With PET-OMAD-S (machine-learned potential), we obtain for HfMoNb [P3m1] a Debye temperature (elastic) of 257.6 K.
Calculations on IrAuS4 [P2/m] with PBEsol yield a Debye temperature (elastic) of 306.9 K.
With PBEsol, we obtain for LuTaO4 (lutetium tantalate) [Cmc2_1] a Debye temperature (elastic) of 381.8 K.
Calculations on Au8Zn2Mg [C2/m] with r2SCAN yield a Debye temperature (elastic) of 183.9 K.
Calculations on SrRu2Ga5 [Immm] with PBEsol yield a Debye temperature (elastic) of 265.7 K.
Calculations on TiGaH6 [R-3m] with LDA yield a Debye temperature (elastic) of 722.9 K.
With PBEsol, we obtain for Ni2CuAl [P4/mmm] a Debye temperature (elastic) of 506.8 K.
With PET-MAD-S 1.6 (machine-learned potential), we obtain for In4GaAlSb6 [Cm] a Debye temperature (elastic) of 214.6 K.